{"formula": "Ni4GeSi3", "sg": "Pm, monoclinic", "xc": "r²SCAN+rVV10", "remark": "doubtful: it includes the strain energy of another functional's geometry", "heat of formation [eV/atom]": -0.44}
{"formula": "In2GaAlS6", "sg": "R3", "xc": "SevenNet-0 (machine-learned potential)", "heat of formation [eV/atom]": -0.60}
{"formula": "Ga6AsSb5", "sg": "Cm, monoclinic", "xc": "MACE-MPA-0 (machine-learned potential)", "heat of formation [eV/atom]": -0.18}
{"formula": "TaZrPt2Te8", "sg": "P2/m", "xc": "PBEsol", "heat of formation [eV/atom]": -0.35}
{"formula": "W2TiRuO8", "sg": "Cm", "xc": "r²SCAN", "heat of formation [eV/atom]": -2.12}
{"formula": "In2Ga2N3As", "sg": "Cm", "xc": "LDA", "heat of formation [eV/atom]": -0.20}
{"formula": "Pb3SnHf2O9", "sg": "P4/mmm", "xc": "MACE-MPA-0 (machine-learned potential)", "heat of formation [eV/atom]": -2.31}
{"formula": "ZrHfN", "sg": "Cmmm, orthorhombic", "xc": "SevenNet-l3i5 (machine-learned potential)", "heat of formation [eV/atom]": -1.27}